Ag<sub>6</sub>CrO<sub>5</sub> [Cmcm] / PBE+U / atomic volume: 13.8 Å3/atom
LaYO3 [P3m1] / r2SCAN / atomic volume: 15.0 Å3/atom
GeSi<sub>4</sub>C<sub>4</sub>Sn [P3m1] / MACE-MPA-0 (machine-learned potential) (remark: doubtful: it relaxed to a cell whose proportions differ from the given one's by over 8%) / atomic volume: 13.4 Å3/atom
Al<sub>2</sub>CS [R3m], +1% uniaxial strain along [11-20] / PBE / atomic volume: 16.0 Å3/atom
ordered In0.5Ga0.5AlO3 [R3, rhombohedral], ε_[0001] = +2.4%, uniaxial / SevenNet-l3i5 (machine-learned potential) / atomic volume: 10.2 Å3/atom
PbCaTi<sub>2</sub>O<sub>6</sub> [P4/mmm], at 8 GPa / PBEsol / atomic volume: 11.2 Å3/atom
Co<sub>2</sub>Ge [P6<sub>3</sub>/mmc], at 6 GPa / MACE-MPA-0 (machine-learned potential) / atomic volume: 11.4 Å3/atom
W<sub>2</sub>CoPt [Pmm2], at 4 GPa / optB86b-vdW / atomic volume: 14.1 Å3/atom